{"formula": "SrPd₄Si₂", "sg": "P4₂/mnm, tetragonal", "case": "neutral Sr interstitial, vs. pure elements, 28 atoms/cell", "xc": "DFT-r2SCAN", "remark": "doubtful: the cell, or its vacuum, may be too small for this result", "energy of formation [eV]": 3.3}
{"formula": "Ca2Ni3P4", "sg": "P-4m2", "case": "neutral Ca vacancy, 36-atom cell, from the pure elements", "xc": "r²SCAN+rVV10", "energy of formation [eV]": 4.0}
{"formula": "Mg₄Ga₂N", "sg": "I4₁/amd, tetragonal", "case": "neutral vacant Mg site (9-fold site), vs. pure elements, 28 atoms/cell", "xc": "DFT-PBEsol", "energy of formation [eV]": 1.4}
{"formula": "Mg₂CdSn₃O₆", "sg": "Cm, monoclinic", "case": "neutral vacant Mg site (site 2 of 2), vs. pure elements, 48 atoms/cell", "xc": "HSE06+D3(BJ)", "remark": "doubtful: it includes the strain energy of another functional's geometry", "energy of formation [eV]": 8.0}
{"formula": "Ge2STe", "sg": "Cc", "case": "neutral Te interstitial, 32-atom cell, from the pure elements", "xc": "PET-OMAD-S (machine-learned potential)", "energy of formation [eV]": 1.5}
{"formula": "SrNiGe3", "sg": "I4mm", "case": "neutral Ge vacancy (6-fold site), 25-atom cell, from the pure elements", "xc": "SG4", "remark": "doubtful: it includes the strain energy of another functional's geometry", "energy of formation [eV]": 1.9}
{"formula": "Zn₇Ga₃", "sg": "P-1, triclinic", "case": "neutral vacant Zn site (site 3 of 4), 30-atom simulation cell, Ga-rich chemical potentials", "xc": "DFT-HSE06", "remark": "doubtful: it includes the strain energy of another functional's geometry", "energy of formation [eV]": 0.3}
{"formula": "Mg₇TiH₁₆", "sg": "Fm-3m, cubic", "case": "neutral Mg interstitial, vs. pure elements, 24 atoms/cell", "xc": "TPSS", "remark": "doubtful: it includes the strain energy of another functional's geometry", "energy of formation [eV]": 3.0}
{"formula": "FePd2O6", "case": "neutral Fe vacancy in a sheet, 36-atom cell, from the pure elements", "xc": "DFT-HSE06", "remark": "doubtful: it includes the strain energy of another functional's geometry", "energy of formation [eV]": 9.4}
{"formula": "B₄P₂AsSb", "sg": "P-4m2, tetragonal", "case": "neutral vacant As site, vs. pure elements, 32 atoms/cell", "xc": "r²SCAN+D4", "remark": "doubtful: it includes the strain energy of another functional's geometry", "energy of formation [eV]": 5.5}
{"formula": "LaRh₄Ge₂", "sg": "P4₂/mnm, tetragonal", "case": "neutral vacant Rh site, vs. pure elements, 28 atoms/cell", "xc": "optB88-vdW", "remark": "doubtful: it includes the strain energy of another functional's geometry", "energy of formation [eV]": 1.4}
{"formula": "Pb₇S₅SeTe", "sg": "Cm, monoclinic", "case": "neutral vacant Pb site (site 4 of 7), vs. pure elements, 42 atoms/cell", "xc": "MACE-MPA-0 (machine-learned potential)", "energy of formation [eV]": 1.3}